{"formula": "Sr2Zn5Al5", "sg": "Pmmm", "xc": "r2SCAN", "mass density [g/cm3]": 4.57, "energy relative to competing phases [meV/atom]": 49, "cohesive energy (E_coh) [eV per atom]": 2.65, "Fermi-level density of states [per eV per atom]": 0.35}
{"formula": "Fe5Co4Ge", "sg": "R-3m", "case": "double counting: fixed, bands: r2scan, kelvin: 600", "xc": "r2SCAN+DMFT at 600 K with a fixed double counting", "resistivity change with the assumed scattering rate scaled by 0.1 [%]": 4, "thermoelectric power factor S²σ of the paramagnetic phase at 600 K from DMFT [μW/(cm K²)]": 1.4, "electronic contribution to the thermal conductivity of the paramagnetic phase at 600 K (DMFT) [W m⁻¹ K⁻¹]": 12.1}
{"formula": "MnZr2O6", "sg": "C2/m", "xc": "r2SCAN+U", "bulk elastic modulus [GPa]": 220}
{"formula": "Cu2TiTe3", "sg": "C2/m", "case": "gap: HSE06, wavelength: 248, period: 100, width: 30, height: 200", "xc": "Meep, on r2SCAN+rVV10", "extinction ratio of the wire grid at 248 nm [dB]": 55.7, "WGP transmittance at 248 nm [%]": 33}
{"formula": "BiMnO3", "sg": "Pnma", "xc": "r2SCAN+rVV10, from the optical spectrum", "intraband plasma energy ħω_p [eV]": 2.72}
{"formula": "SnGeO4", "sg": "I41md", "xc": "r2SCAN", "mass density [g/cm3]": 6.60, "energy relative to competing phases [meV/atom]": 50, "cohesive energy (E_coh) [eV per atom]": 4.88}
{"formula": "Zn4CoO5", "sg": "P3m1", "xc": "r2SCAN+U", "remark": "without scattering by spins", "a-axis lattice thermal conductivity κ_lat at 300 K (r2SCAN+U, phonon BTE) [W m⁻¹ K⁻¹]": 41.33, "r2SCAN+U phonon thermal conductivity in the b direction at 300 K from the Boltzmann transport equation [W m⁻¹ K⁻¹]": 41.33, "lattice thermal conductivity along the c axis at 300 K (BTE, r2SCAN+U) [W m⁻¹ K⁻¹]": 36.33, "lattice thermal conductivity along the most conductive direction at 300 K (BTE, r2SCAN+U) [W m⁻¹ K⁻¹]": 41.33, "orientation-averaged κph at 300 K with all elements monoisotopic (Boltzmann transport, r2SCAN with a Hubbard U correction) [W m⁻¹ K⁻¹]": 43.53}
{"formula": "MgZr4N5", "sg": "I4/m", "xc": "r2SCAN", "volume per atom [A^3/atom]": 11.8}